The point defect Rh_{Be} in alpha-beryllium monoxide was studied in HSE06, where its dNN(Rh–O) at q = +3 equals 1.80 angstrom, its displacement of Rh from the lattice site in charge state +3 equals 0.27 angstrom, its dNN(Rh–O) at q = +2 equals 1.87 angstrom, its displacement of Rh from the lattice site in charge state +2 equals 0.29 angstrom, its dNN(Rh–O) at q = +1 equals 1.94 angstrom and its displacement of Rh from the lattice site in charge state +1 equals 0.26 angstrom.